Relaxed structures from a DFT study of interstitial O near the interface of SiO2 on Si(001) (model 2)

They can include metastable forms and reference structures, such as a clean host or a free molecule. Learned potentials proposed many of the starting structures, and made any amorphous part.

A periodic cell (H6O85Si167, charge -2), relaxed in r2SCAN:
258
Lattice="12.1738 0 0 0 12.1738 0 0.0833 -0.0539 29.9199" pbc="T T T"
H 12.156 8.151 0.068
Si 9.095 6.926 0.222
Si 7.006 10.706 0.463
O 7.889 7.944 0.641
Si 4.141 5.186 0.662
Si 0.933 0.362 0.802
O 8.592 5.611 1.031
Si 10.005 2.992 1.083
Si 0.005 4.061 1.128
O 3.981 6.757 1.058
Si 11.185 7.73 1.092
O 2.038 11.374 1.15
H 3.495 1.187 1.206
Si 4.883 1.719 1.177
Si 10.905 11.603 1.257
Si 7.331 8.839 1.907
O 2.999 9.049 1.886
Si 6.139 0.011 2.158
Si 1.113 2.312 2.263
Si 8.727 4.571 2.276
Si 4.723 3.698 2.375
Si 12.059 6.01 2.434
Si 3.58 7.6 2.393
Si 2.521 10.515 2.45
Si 9.913 1.12 2.47
Si 11.006 9.623 2.472
Si 6.718 4.228 3.547
Si 5.611 7.975 3.506
Si 7.911 0.62 3.607
Si 9.036 9.156 3.614
Si 4.364 11.462 3.597
Si 2.938 2.959 3.672
Si 1.809 6.623 3.671
Si 10.296 5.423 3.833
Si 0.645 10.185 3.831
Si 11.641 1.786 3.856
Si 6.125 6.093 4.899
Si 3.666 1.121 4.967
Si 7.303 2.432 4.987
Si 2.392 4.799 5.045
Si 9.645 7.32 5.042
Si 4.941 9.684 5.011
Si 8.488 10.964 5.006
Si 0.05 12.081 5.118
Si 10.977 3.617 5.165
Si 1.232 8.379 5.151
Si 5.476 1.795 6.346
Si 4.285 5.45 6.311
Si 1.889 0.531 6.42
Si 9.107 2.999 6.424
Si 7.858 6.672 6.402
Si 11.507 7.858 6.429
Si 3.102 9.059 6.399
Si 6.703 10.332 6.403
Si 10.332 11.515 6.394
Si 0.62 4.241 6.491
Si 4.877 3.628 7.717
Si 6.089 12.157 7.742
Si 9.736 1.164 7.765
Si 1.25 2.369 7.777
Si 8.497 4.842 7.767
Si 12.139 6.061 7.822
Si 3.675 7.243 7.751
Si 7.277 8.502 7.768
Si 10.938 9.704 7.776
Si 2.475 10.886 7.775
Si 7.914 0.56 9.116
Si 11.579 1.755 9.126
Si 3.063 3.013 9.124
Si 6.682 4.224 9.129
Si 1.826 6.693 9.13
Si 5.46 7.893 9.137
Si 9.106 9.097 9.125
Si 0.613 10.31 9.122
Si 4.283 11.545 9.125
Si 10.314 5.437 9.161
Si 3.66 1.179 10.502
Si 7.283 2.367 10.474
Si 10.939 3.578 10.477
Si 2.434 4.852 10.466
Si 6.092 6.076 10.484
Si 9.72 7.297 10.496
Si 1.216 8.515 10.519
Si 4.863 9.733 10.5
Si 8.52 10.922 10.498
Si 12.187 12.113 10.523
Si 9.108 2.944 11.827
Si 0.595 4.232 11.806
Si 4.263 5.467 11.828
Si 1.849 0.55 11.891
Si 5.476 1.773 11.877
Si 7.903 6.715 11.86
Si 11.534 7.922 11.869
Si 3.034 9.171 11.88
Si 6.687 10.348 11.854
Si 10.352 11.486 11.885
Si 8.492 4.814 13.104
Si 12.115 6.056 13.149
Si 9.697 1.12 13.228
Si 1.24 2.425 13.163
Si 4.891 3.64 13.186
Si 3.676 7.321 13.157
Si 7.34 8.583 13.236
Si 10.966 9.706 13.343
Si 6.023 12.11 13.277
Si 2.42 10.931 13.369
Si 1.79 6.731 14.402
Si 11.582 1.782 14.472
Si 3.076 3.026 14.525
Si 6.725 4.265 14.535
Si 10.26 5.414 14.484
Si 5.503 7.95 14.53
Si 7.852 0.507 14.618
Si 9.117 9.159 14.729
Si 0.584 10.336 14.789
Si 4.257 11.493 14.772
Si 2.535 4.974 15.711
Si 10.948 3.585 15.802
Si 6.331 6.193 15.839
Si 7.377 2.446 15.857
Si 9.388 7.102 15.891
Si 12.129 0.135 16.043
Si 3.66 1.274 15.998
Si 1.147 8.341 16.003
Si 4.852 9.562 16.136
Si 8.463 10.98 16.188
O 7.853 6.636 16.445
Si 0.6 4.464 16.96
Si 4.202 6.027 17.068
Si 5.562 1.996 17.235
Si 9.316 2.59 17.21
Si 11.47 7.276 17.158
Si 10.079 0.27 17.279
Si 3.202 8.235 17.334
Si 1.779 0.897 17.37
O 12.111 5.836 17.602
Si 6.724 9.955 17.581
O 5.283 3.32 18.14
O 6.1 0.852 18.245
H 2.145 11.928 18.244
Si 1.429 2.988 18.538
O 11.318 8.055 18.561
O 9.054 3.34 18.659
Si 4.239 4.403 18.753
O 3.004 8.596 18.923
O 2.853 3.605 19.066
Si 6.016 11.628 19.052
O 9.908 10.16 19.16
O 8.825 7.853 19.445
Si 7.267 8.383 19.388
Si 10.475 11.651 19.442
O 6.222 7.128 19.469
Si 10.237 8.647 19.59
O 4.514 11.503 19.645
O 0.399 2.908 19.779
O 12.048 11.696 19.874
O 4.819 4.985 20.136
Si 8.81 3.198 20.272
O 7.07 11.654 20.281
O 7.85 1.93 20.537
Si 2.954 8.425 20.55
H 7.033 9.19 20.602
O 9.631 0.046 20.698
Si 5.371 6.409 20.685
O 2.297 0.103 20.802
O 8.075 4.463 20.934
O 10.245 2.912 20.959
O 4.08 7.346 21.008
O 1.452 8.025 20.981
O 10.984 8.711 21.001
Si 3.657 11.4 21.021
Si 8.098 0.433 21.087
Si 0.73 -0.039 21.203
Si 11.828 2.773 21.212
O 3.3 9.84 21.235
O 0.099 1.329 21.783
O 11.749 6.417 21.806
Si 12.202 7.96 21.773
O 6.339 6.085 21.927
O 4.535 11.936 22.25
O 0.095 3.89 22.256
Si 7.258 4.79 22.34
O 0.675 10.995 22.312
H 7.907 0.307 22.528
O 6.323 3.55 22.793
Si 12.036 5.324 22.96
O 0.116 8.677 23.224
O 8.341 4.962 23.5
O 1.237 5.783 23.644
Si 12.212 10.257 23.597
Si 4.585 0.142 23.84
O 10.718 10.839 23.772
O 4.896 1.704 23.961
O 10.88 5.337 24.055
Si 5.966 2.903 24.268
O 8.437 7.52 24.285
O 3.112 11.965 24.426
Si 9.476 4.811 24.633
O 8.184 10.702 24.641
O 5.69 11.441 24.608
O 7.307 2.096 24.817
O 9.689 3.188 24.811
O 6.037 6.322 24.836
O 0.94 10.559 24.906
O 3.34 5.441 25.036
Si 9.68 11.148 24.982
Si 1.759 5.465 25.136
Si 7.151 7.512 25.138
O 6.287 8.933 25.135
O 9.584 0.586 25.205
O 5.353 3.962 25.273
Si 6.743 10.441 25.318
Si 8.801 1.998 25.431
O 1.158 3.985 25.523
Si 2.415 10.961 25.48
Si 4.793 5.757 25.724
O 3.319 9.659 25.695
O 9.245 5.363 26.137
O 1.172 6.615 26.127
H 3.765 2.964 26.167
O 10.262 10.251 26.201
O 4.345 7.347 26.336
O 3.059 2.408 26.54
Si 1.539 2.911 26.677
O 0.618 1.548 26.786
O 7.466 7.242 26.783
Si 3.759 8.67 26.924
O 6.843 10.793 26.931
O 2.232 11.671 26.926
O 8.693 2.202 27.04
O 4.801 5.22 27.287
Si 8.327 6.002 27.305
Si 1.072 7.448 27.505
O 11.98 8.506 27.452
Si 11.124 9.894 27.505
Si 0.974 0.202 27.643
O 2.39 8.34 27.787
O 12.029 11.216 27.798
O 7.392 4.786 27.871
O 4.701 9.597 27.94
O 5.57 2.818 28.023
O 1.25 3.704 28.059
Si 5.85 4.421 28.154
Si 5.828 10.731 28.206
O 5.245 0.102 28.33
O 9.42 0.147 28.5
Si 8.8 1.643 28.52
O 9.245 6.516 28.573
O 0.941 6.294 28.684
O 10.036 9.772 28.737
Si 5.768 1.521 28.955
O 1.282 0.704 29.168
Si 1.337 4.797 29.213
O 7.371 1.45 29.252
O 9.669 2.661 29.438
Si 9.409 11.062 29.548
O 5.548 4.89 29.695
O 2.858 4.742 29.809

A periodic cell (H6O85Si167), relaxed in r2SCAN:
258
Lattice="12.1738 0 0 0 12.1738 0 0.0833 -0.0539 29.9199" pbc="T T T"
H 12.082 8.141 0.067
Si 9.065 6.986 0.341
Si 7.056 10.749 0.551
Si 4.108 5.236 0.678
Si 0.952 0.411 0.835
O 7.81 7.905 0.797
O 8.627 5.557 0.958
H 3.519 1.226 1.131
Si 10.075 3.005 1.106
O 3.826 6.779 1.074
Si 4.904 1.753 1.233
Si 0.034 4.107 1.229
Si 11.169 7.766 1.161
O 2.053 11.419 1.165
Si 10.932 11.644 1.281
O 2.971 9.089 1.901
Si 7.291 8.878 2.019
Si 6.153 0.052 2.218
Si 1.136 2.34 2.31
Si 8.741 4.572 2.262
Si 4.736 3.751 2.383
Si 3.526 7.64 2.43
Si 9.926 1.146 2.492
Si 12.058 6.06 2.498
Si 11.003 9.671 2.507
Si 2.516 10.558 2.474
Si 6.735 4.267 3.548
Si 5.564 8.005 3.537
Si 7.931 0.661 3.645
Si 4.359 11.49 3.624
Si 2.957 3.001 3.693
Si 1.794 6.669 3.732
Si 9.034 9.204 3.659
Si 10.272 5.451 3.847
Si 11.648 1.813 3.886
Si 0.645 10.228 3.859
Si 6.122 6.12 4.906
Si 3.674 1.156 4.982
Si 7.303 2.472 5.001
Si 4.921 9.713 5.04
Si 8.488 11.004 5.043
Si 2.389 4.828 5.068
Si 9.632 7.347 5.06
Si 0.046 12.111 5.147
Si 10.967 3.647 5.177
Si 1.216 8.425 5.188
Si 4.287 5.469 6.319
Si 1.893 0.56 6.43
Si 5.481 1.819 6.357
Si 9.104 3.024 6.438
Si 7.847 6.695 6.412
Si 11.492 7.88 6.445
Si 3.091 9.088 6.423
Si 6.696 10.353 6.416
Si 10.332 11.541 6.42
Si 0.613 4.261 6.499
Si 6.086 0.002 7.745
Si 4.874 3.647 7.722
Si 9.73 1.188 7.776
Si 1.244 2.39 7.782
Si 8.489 4.864 7.771
Si 12.133 6.08 7.825
Si 3.67 7.26 7.752
Si 7.267 8.52 7.773
Si 10.927 9.721 7.788
Si 2.471 10.914 7.785
Si 7.909 0.572 9.117
Si 11.576 1.768 9.125
Si 3.06 3.027 9.121
Si 6.677 4.236 9.13
Si 1.823 6.704 9.125
Si 5.454 7.901 9.134
Si 9.095 9.107 9.125
Si 0.609 10.322 9.119
Si 4.284 11.558 9.124
Si 10.308 5.448 9.158
Si 3.659 1.188 10.49
Si 7.276 2.376 10.468
Si 10.932 3.586 10.466
Si 2.429 4.862 10.457
Si 6.082 6.083 10.477
Si 9.711 7.303 10.487
Si 1.213 8.523 10.506
Si 4.856 9.738 10.488
Si 8.509 10.929 10.49
Si 12.181 12.119 10.512
Si 9.105 2.944 11.812
Si 0.59 4.235 11.786
Si 4.255 5.468 11.818
Si 7.894 6.713 11.844
Si 11.529 7.924 11.845
Si 6.678 10.346 11.837
Si 1.852 0.543 11.864
Si 5.471 1.776 11.865
Si 3.032 9.169 11.864
Si 10.347 11.481 11.863
Si 1.247 2.418 13.12
Si 8.482 4.809 13.084
Si 12.101 6.056 13.118
Si 3.664 7.319 13.142
Si 9.694 1.111 13.198
Si 4.883 3.64 13.17
Si 7.331 8.577 13.211
Si 10.959 9.7 13.316
Si 2.416 10.925 13.342
Si 6.008 12.102 13.251
Si 11.599 1.756 14.413
Si 1.769 6.723 14.373
Si 3.065 3.015 14.496
Si 6.719 4.252 14.514
Si 10.252 5.411 14.451
Si 5.498 7.941 14.503
Si 7.846 0.483 14.573
Si 9.114 9.132 14.693
Si 0.584 10.317 14.75
Si 4.243 11.491 14.748
Si 10.969 3.565 15.717
Si 2.512 4.961 15.671
Si 7.364 2.41 15.811
Si 6.325 6.182 15.809
Si 9.376 7.086 15.871
Si 12.143 0.11 15.987
Si 3.64 1.269 15.974
Si 1.117 8.326 15.973
Si 4.831 9.554 16.099
Si 8.462 10.95 16.133
O 7.84 6.63 16.432
Si 0.581 4.448 16.922
Si 4.183 6.02 17.006
Si 9.354 2.522 17.07
Si 11.447 7.255 17.145
Si 10.094 0.214 17.2
Si 5.55 1.98 17.196
Si 1.757 0.879 17.349
Si 3.173 8.219 17.268
Si 6.713 9.954 17.523
O 12.09 5.812 17.576
O 5.296 3.326 18.079
O 6.037 0.849 18.25
H 2.134 11.91 18.219
Si 1.401 2.978 18.506
O 9.166 3.279 18.524
O 11.284 7.996 18.575
Si 4.214 4.383 18.663
O 2.949 8.567 18.863
O 2.852 3.56 18.997
Si 6.004 11.603 19.009
O 9.913 10.133 19.162
Si 7.216 8.39 19.323
O 6.166 7.129 19.397
O 8.768 7.85 19.448
Si 10.49 11.63 19.373
Si 10.198 8.611 19.579
O 4.508 11.411 19.616
O 0.417 2.993 19.8
O 12.06 11.669 19.835
Si 8.842 3.177 20.098
O 4.765 4.961 20.069
O 7.059 11.652 20.246
O 7.864 1.938 20.425
Si 2.876 8.384 20.472
O 9.647 0.063 20.62
O 8.02 4.488 20.582
Si 5.289 6.401 20.573
H 6.946 9.174 20.55
O 2.309 0.113 20.788
O 10.219 2.967 20.921
O 1.385 7.941 20.912
Si 8.114 0.445 20.99
O 4.015 7.325 20.957
O 10.913 8.635 21.021
Si 3.62 11.328 20.962
Si 0.729 -0.031 21.152
Si 11.8 2.791 21.189
O 3.172 9.797 21.182
O 0.069 1.328 21.723
O 6.253 6.036 21.829
Si 12.172 7.923 21.752
O 11.72 6.385 21.907
Si 7.319 4.826 22.004
O 4.526 11.758 22.222
O 12.186 3.842 22.338
O 0.684 11.02 22.286
H 7.938 0.355 22.441
O 6.684 3.523 22.719
O 8.664 5.317 22.831
Si 12.059 5.287 23.024
O 0.16 8.668 23.19
Si 0.129 10.245 23.571
O 5.155 1.588 23.708
O 1.294 5.702 23.684
Si 4.692 0.045 23.758
O 10.802 10.793 23.83
Si 6.268 2.698 24.053
O 11.004 5.365 24.243
O 8.343 5.366 24.264
O 3.264 12.004 24.496
O 5.801 11.369 24.555
O 7.541 1.941 24.721
O 1.091 10.522 24.849
O 8.294 10.69 24.785
O 9.831 3.174 24.944
O 5.651 6.375 24.918
Si 9.723 4.786 24.987
O 6.479 8.865 24.953
O 5.605 3.738 25.086
O 3.331 5.163 25.071
Si 9.816 11.107 25.07
Si 1.745 5.355 25.186
O 9.783 0.54 25.326
Si 6.813 10.397 25.335
Si 8.965 1.926 25.498
Si 4.858 5.094 25.501
Si 2.5 11.003 25.506
O 1.071 3.928 25.606
Si 6.178 7.576 25.861
O 3.436 9.725 25.858
O 1.33 6.577 26.177
O 10.377 10.145 26.242
O 9.542 5.369 26.48
O 2.971 2.415 26.693
O 7.517 7.137 26.657
O 0.522 1.522 26.819
Si 1.431 2.887 26.802
O 5.011 7.931 26.929
O 2.222 11.717 26.927
O 6.716 10.568 26.964
O 8.705 2.194 27.068
O 4.89 5.183 27.117
H 3.688 2.741 27.248
Si 3.84 8.986 27.254
Si 8.4 6.025 27.424
O 12.105 8.492 27.504
Si 1.173 7.411 27.563
Si 11.195 9.851 27.593
Si 0.968 0.208 27.691
O 7.421 4.821 27.909
O 2.531 8.256 27.86
O 12.063 11.193 27.872
O 5.517 2.936 28.117
O 1.108 3.697 28.15
Si 5.864 4.525 28.207
O 5.538 0.302 28.268
O 4.477 10.046 28.316
Si 5.881 10.877 28.35
O 9.318 0.135 28.518
Si 8.882 1.695 28.579
O 0.996 6.289 28.736
O 9.16 6.74 28.651
O 10.065 9.772 28.78
Si 5.89 1.669 29.071
O 1.307 0.741 29.187
Si 1.332 4.785 29.302
O 7.481 1.772 29.379
O 9.89 2.642 29.415
O 5.511 5.146 29.647
Si 9.435 11.072 29.601
O 2.91 4.678 29.734

A periodic cell (H6O85Si167), relaxed in r2SCAN:
258
Lattice="12.1738 0 0 0 12.1738 0 0.0833 -0.0539 29.9199" pbc="T T T"
H 12.141 8.169 0.068
Si 9.118 7.007 0.298
Si 7.05 10.774 0.533
Si 4.117 5.243 0.662
O 7.881 7.993 0.674
Si 0.952 0.414 0.82
Si 10.063 3.028 1.042
O 8.597 5.643 0.996
H 3.526 1.233 1.105
O 3.838 6.789 1.054
Si 11.209 7.782 1.143
Si 4.908 1.766 1.223
Si 0.039 4.111 1.196
O 2.05 11.421 1.155
Si 10.923 11.657 1.249
O 2.976 9.094 1.893
Si 7.321 8.881 1.953
Si 6.15 0.063 2.21
Si 8.741 4.589 2.237
Si 1.133 2.345 2.292
Si 4.727 3.76 2.376
Si 3.538 7.644 2.414
Si 9.918 1.172 2.451
Si 12.069 6.059 2.48
Si 11.008 9.686 2.486
Si 2.518 10.562 2.464
Si 6.737 4.267 3.533
Si 5.589 8.003 3.5
Si 7.934 0.671 3.626
Si 9.039 9.201 3.628
Si 4.359 11.495 3.614
Si 2.95 3.004 3.685
Si 1.804 6.671 3.718
Si 10.28 5.446 3.829
Si 0.645 10.236 3.847
Si 11.639 1.819 3.861
Si 6.127 6.125 4.89
Si 3.67 1.16 4.975
Si 7.301 2.475 4.99
Si 9.635 7.347 5.04
Si 4.932 9.71 5.015
Si 8.488 11.004 5.018
Si 2.39 4.833 5.062
Si 0.041 12.12 5.13
Si 10.97 3.648 5.166
Si 1.216 8.428 5.173
Si 5.478 1.826 6.349
Si 4.29 5.477 6.309
Si 1.886 0.567 6.42
Si 9.102 3.032 6.426
Si 7.85 6.702 6.399
Si 11.492 7.884 6.432
Si 3.096 9.092 6.405
Si 6.697 10.36 6.401
Si 10.328 11.544 6.404
Si 0.612 4.266 6.492
Si 6.08 0.008 7.737
Si 4.872 3.655 7.717
Si 3.669 7.267 7.745
Si 9.724 1.192 7.764
Si 1.241 2.396 7.778
Si 8.488 4.871 7.763
Si 12.129 6.085 7.818
Si 7.267 8.528 7.762
Si 10.923 9.726 7.777
Si 2.468 10.917 7.773
Si 7.904 0.581 9.11
Si 11.569 1.774 9.118
Si 3.057 3.035 9.119
Si 6.675 4.245 9.125
Si 1.82 6.709 9.12
Si 5.452 7.913 9.13
Si 9.092 9.117 9.12
Si 0.605 10.326 9.111
Si 4.276 11.568 9.12
Si 10.303 5.456 9.153
Si 3.65 1.198 10.494
Si 7.27 2.385 10.466
Si 10.924 3.593 10.463
Si 2.423 4.868 10.459
Si 6.079 6.093 10.475
Si 9.703 7.311 10.485
Si 1.204 8.527 10.503
Si 4.85 9.75 10.488
Si 8.504 10.94 10.487
Si 12.174 12.126 10.507
Si 9.096 2.955 11.813
Si 0.579 4.241 11.787
Si 4.252 5.476 11.818
Si 7.888 6.723 11.849
Si 11.518 7.93 11.847
Si 6.674 10.362 11.84
Si 1.835 0.56 11.87
Si 5.465 1.786 11.868
Si 3.022 9.178 11.861
Si 10.34 11.496 11.864
Si 1.222 2.431 13.139
Si 8.471 4.816 13.092
Si 12.084 6.058 13.124
Si 3.655 7.327 13.138
Si 9.688 1.127 13.205
Si 4.878 3.648 13.178
Si 7.322 8.592 13.214
Si 10.948 9.711 13.313
Si 2.402 10.936 13.339
Si 6.01 12.119 13.262
Si 1.759 6.73 14.366
Si 11.57 1.784 14.451
Si 3.053 3.027 14.5
Si 6.714 4.256 14.531
Si 10.236 5.413 14.469
Si 5.485 7.954 14.504
Si 7.85 0.506 14.592
Si 9.107 9.15 14.698
Si 4.233 11.498 14.742
Si 0.566 10.336 14.75
Si 2.492 4.972 15.677
Si 10.926 3.581 15.783
Si 6.312 6.196 15.81
Si 7.373 2.425 15.851
Si 9.364 7.1 15.873
Si 12.119 0.124 16.007
Si 3.629 1.27 15.967
Si 1.107 8.339 15.957
Si 4.816 9.567 16.101
Si 8.461 10.968 16.148
O 7.826 6.648 16.435
Si 0.564 4.471 16.943
Si 4.163 6.04 17.004
Si 11.442 7.279 17.135
Si 5.534 1.978 17.191
Si 9.321 2.557 17.197
Si 10.083 0.23 17.256
Si 1.75 0.889 17.346
Si 3.149 8.235 17.268
Si 6.703 9.968 17.519
O 12.086 5.844 17.598
O 5.272 3.341 18.042
H 2.122 11.931 18.232
O 6.006 0.872 18.279
Si 1.395 2.98 18.506
O 11.281 8.065 18.542
Si 4.198 4.39 18.647
O 9.099 3.299 18.669
O 2.893 8.579 18.86
O 2.841 3.57 19.001
Si 6.005 11.612 19.013
O 9.865 10.13 19.249
Si 7.212 8.39 19.304
O 6.143 7.147 19.402
O 8.756 7.818 19.381
Si 10.481 11.615 19.42
Si 10.173 8.59 19.573
O 4.519 11.382 19.63
O 0.421 2.942 19.806
O 12.054 11.624 19.874
O 4.785 4.947 20.045
O 7.078 11.667 20.232
Si 8.858 3.183 20.269
Si 2.836 8.373 20.467
H 6.994 9.174 20.541
O 7.873 1.949 20.589
Si 5.261 6.4 20.557
O 9.656 0.084 20.661
O 2.314 0.072 20.798
O 8.107 4.474 20.92
O 3.96 7.289 20.922
O 1.345 7.944 20.922
Si 8.115 0.419 21.047
O 10.273 2.958 21.014
O 10.856 8.519 21.026
Si 3.63 11.297 20.974
Si 11.858 2.756 21.226
O 3.178 9.767 21.195
Si 0.741 12.098 21.179
O 0.101 1.288 21.757
O 6.192 6.035 21.834
Si 12.138 7.875 21.771
O 11.754 6.323 21.975
Si 7.08 4.716 22.151
O 4.538 11.738 22.23
O 0.699 10.977 22.318
O 0.148 3.803 22.352
H 7.923 0.231 22.485
O 6.242 3.39 22.583
Si 12.236 5.241 23.055
O 0.089 8.638 23.201
O 7.79 4.899 23.63
O 9.068 5.594 23.603
O 1.493 5.689 23.634
Si 0.075 10.214 23.581
Si 4.609 -0.025 23.789
O 10.755 10.803 23.79
O 4.984 1.53 23.867
Si 6.119 2.649 24.035
O 11.342 5.264 24.409
O 3.154 11.881 24.438
O 7.482 1.952 24.602
O 5.724 11.322 24.597
O 9.74 3.237 24.845
O 8.257 10.751 24.786
Si 9.865 4.845 24.851
O 0.995 10.453 24.898
O 5.795 6.364 24.971
O 6.514 8.866 24.984
Si 9.788 11.161 25.036
O 5.593 3.725 25.113
O 3.43 5.295 25.131
O 9.754 0.605 25.232
Si 1.839 5.383 25.182
Si 8.897 1.974 25.405
Si 6.798 10.407 25.357
Si 4.943 5.121 25.543
Si 2.428 10.922 25.508
O 1.262 3.91 25.583
O 3.379 9.656 25.848
Si 6.215 7.599 25.917
O 1.327 6.589 26.15
O 10.362 10.215 26.216
O 9.461 5.444 26.29
O 0.581 1.524 26.789
O 3.033 2.325 26.817
Si 1.515 2.874 26.805
O 7.532 7.213 26.774
O 4.998 7.927 26.933
O 2.215 11.667 26.922
O 8.658 2.202 26.992
O 6.713 10.576 26.984
H 3.785 2.767 27.224
O 4.964 5.206 27.155
Si 3.816 8.967 27.259
Si 8.441 6.035 27.396
Si 1.152 7.416 27.54
O 12.093 8.514 27.46
Si 11.186 9.879 27.558
Si 0.982 0.208 27.679
O 7.486 4.824 27.919
O 2.514 8.239 27.881
O 12.054 11.215 27.863
O 5.563 2.949 28.114
O 1.115 3.708 28.118
Si 5.931 4.53 28.234
O 5.507 0.309 28.266
O 4.453 10.05 28.298
Si 5.854 10.885 28.353
O 9.337 0.151 28.457
Si 8.877 1.706 28.506
O 9.288 6.659 28.621
O 0.958 6.288 28.704
O 10.055 9.784 28.743
Si 5.898 1.669 29.063
O 1.317 0.744 29.174
O 7.495 1.744 29.344
O 9.878 2.666 29.346
Si 1.339 4.795 29.272
Si 9.431 11.095 29.554
O 2.925 4.712 29.691
O 5.555 5.135 29.676
